First-principles data

A (001)-oriented surface of Al₅PtIr₄ (P4/mmm, #123) (outermost layer half a plane of Pt, subsurface Al) was studied in r2SCAN, where its tensile surface stress averaged over directions equals 1.4 N/m. Within r2SCAN, a (010)-oriented surface of Pt₇Nd₃Sb₄ (C2/m, #12) (outermost layer Pt7Nd3Sb4, subsurface Pt7Nd3Sb4) is found to have a tensile surface stress averaged over directions of 1.1 N/m. A (101̄1)-oriented surface of Ru₂Ba₃O₉ (R3̄c, #167) (outermost layer O (out of BaO₂), subsurface BaO (out of BaO₂) and O) was studied in r2SCAN, where its tensile surface stress averaged over directions equals 0.6 N/m. A (0001)-oriented surface of Cd₂Gd (P6/mmm, #191) (outermost layer half a plane of Gd, subsurface 2 Cd) was studied in r2SCAN, where its tensile surface stress averaged over directions equals 0.0 N/m. A (100)-oriented surface of Ag₄SiO₄ (silver orthosilicate) (P4₂/n, #86) (outermost layer Ag (out of AgO), subsurface O (out of AgO), Ag, O, Si, O, Ag, AgO, AgO and Ag) was studied in r2SCAN, where its tensile surface stress averaged over directions equals -0.1 N/m. Within r2SCAN, the (100) surface of Co2P (Pnma) (ending in Co over Co, P, P, Co, Co and Co) is found to have a tensile surface stress averaged over directions of -0.9 N/m. Within r2SCAN+rVV10, a (010)-oriented surface of C₄H₁₆I₄N₂O₂Pb (P2₁/c, #14) (outermost layer H, subsurface HI) is found to have a tensile surface stress averaged over directions of 0.1 N/m. Within r2SCAN, a (101̄1)-oriented surface of Cu₃Ni (R3̄m, #166) (outermost layer half a plane of Cu, subsurface Cu and Ni) is found to have a tensile surface stress averaged over directions of 1.5 N/m.